| crystal | space group | theory | result |
|---|---|---|---|
| trigonal Pb2K2Ge2O7 | P-3, trigonal | HSE06 | calculated bandgap energy 4.13 eV |
| tetragonal Nb4Sr3Li2O13 | I4/mmm, tetragonal | G₀W₀@r²SCAN | band narrowing at EF from r2SCAN to G0W0 2 %; occupied band width W_occ (G0W0 starting from r²SCAN) 0.97 eV; G0W0 quasiparticle weight at the Fermi level (r2SCAN starting point) 0.616 |